Calculated properties

r2SCAN+rVV10 gives lead on the gallium site (Pb_{Ga}) in tetragonal In2GaAlAs4 (space group I-42m) (1 in 5) a computed width of the largest electronic gap close to E_F of 0.472 eV and a computed energy gap between occupied and unoccupied states of 0.000 eV. DFT (PBEsol) gives a (101)-oriented film of Fe4CoSi (about 11 Å thick (on the ordered crystal's own axes)) an average DOS within approximately ±0.2 eV of the Fermi level of 0.708 states/eV per atom, a DOS spin polarization near E_F of -21.10 % and a highest spin moment of any atom of 2.950 μ_B. DFT (PBEsol) gives a neutral vacancy on the aluminum sublattice (V_{Al}) (site 3 of 3) in trigonal InAl3As4 (space group P3m1) (32-atom cell, from the pure elements) (remark: doubtful) a defect formation energy of 3.7 eV. PET-OMat-S (machine-learned potential) gives monoclinic Ca2Pd2CuGe3 (space group Pm) a mean atomic volume of 20 Å³ per atom.